Simulation summary

- gas-phase reaction Mg(SiMe3)Cl → MgCl + SiMe3: a collision-limit estimate on r2SCAN-D4//PBE0-D3(BJ) (remark: not checked against measurements) upper bound on log10(k∞/s⁻¹) at 200 °C -5.3, upper bound on log10(k∞/s⁻¹) at 300 °C -1.2, upper bound on log10(k∞/s⁻¹) at 400 °C 1.6